Computed values

## rhombohedral bismuth telluride, two-dimensional crystal, 2 ML
r2SCAN+D3(BJ) results
cleavage energy: 0.32 J/m2

## Ti6AsPO (space group Cm)
MACE-MPA-0 (machine-learned potential) results
formation energy: -1.25 eV/atom

## SnTe3 (space group P4/mmm), As substituting for Sn, 1 in 8
SOGGA11 results
density of states within about 0.4 eV of the Fermi level: 0.483 states/eV per atom

## Mg4GaSn3 (space group P4/mmm)
hybrid DFT (HSE06) results
remark: doubtful
density of states within about 0.4 eV of the Fermi level: 0.390 states/eV per atom